Computed values

Task: estimate the r²SCAN+rVV10 result for BaSrCa2N2Cl2 in #160 (superlattice, 1/1 stacking).
Answer: enthalpy of formation -1.77 eV atom⁻¹